Simulation summary

H_i in a-InGaZnO4 (quench rate 3 K/ps), q = +1, hydroxyl site: O coordinated by Zn (2.13 Å), In (2.21 Å), In (2.49 Å), next O 2.15 Å away from H | r2SCAN (remark: a learned potential made the glass; this method's wavenumbers just missed their lab check) | harmonic O–H bond-stretching wavenumber: 3669 1/cm | O–H bond distance: 0.970 Å | net atomic charge of H from Bader analysis: 0.57 e
interstitial hydrogen in amorphous indium gallium zinc oxide (In:Ga:Zn = 1:3:6), charge +1, hydroxyl configuration, O coordinated to Ga at 1.85 Å and Zn at 2.09 Å, second-nearest O to H at 1.54 Å | r2SCAN (remark: a learned potential made the glass; this method's wavenumbers just missed their lab check) | harmonic O–H bond-stretching wavenumber: 2712 1/cm | O–H bond distance: 1.016 Å | net atomic charge of H from Bader analysis: 0.64 e
interstitial hydrogen in amorphous indium gallium zinc oxide (In:Ga:Zn = 2:2:1), charge -1, hydroxyl O bonded to In at 2.10, 2.22 and 2.44 Å, next O at 1.84 Å from H | r2SCAN (remark: a learned potential made the glass; this method's wavenumbers just missed their lab check) | harmonic O–H bond-stretching wavenumber: 3426 1/cm | O–H bond distance: 0.979 Å | net atomic charge of H from Bader analysis: 0.61 e
interstitial H in amorphous In-Zn oxide (In:Zn = 5:1), charge -1, as a hydroxyl whose O is bonded to In at 2.18 Å, In at 2.42 Å, In at 2.46 Å, with the next O 1.86 Å from H | r2SCAN (remark: a learned potential made the glass; this method's wavenumbers just missed their lab check) | harmonic O–H bond-stretching wavenumber: 3506 1/cm | O–H bond distance: 0.976 Å | net atomic charge of H from Bader analysis: 0.57 e